Simulation summary

When nitrogen at the sulfur position (NS) in tetragonal Sr₃Te₂S (I4/mmm) (growth conditions most conducive to defect formation) is calculated with r2SCAN+rVV10 with HSE06 band edges, the defect formation energy at the valence band maximum (q = +3) is 0.68 eV, the defect formation energy at the valence band maximum (q = +2) is 0.71 eV, the defect formation energy at the valence band maximum (q = 0) is 1.92 eV and the defect formation energy at the valence band maximum (q = -1) is 2.91 eV.
When the (001) surface of YRu2P2 (I4/mmm) (ending in Y over P) is calculated with r2SCAN, the electron work function is 2.89 eV.
We ran r2SCAN with HSE06 band edges on silicon at the gallium position (SiGa) in tetragonal strontium lanthanum gallate (I4mm) (growth conditions most conducive to defect formation) (remark: further charges may be stable) and found that its defect formation energy at the valence band maximum (q = +1) is -1.70 eV and its defect formation energy at the valence band maximum (q = 0) is 3.07 eV.
We ran PBE0 on a lithium–tin defect pair (LiGa–SnGa) in monoclinic gallium oxide and found that its trap level Et − Ev (2+/1+) is 1.18 eV, its trap level Et − Ev (1+/0) is 1.38 eV and its trap level Et − Ev (0/1-) is 1.57 eV.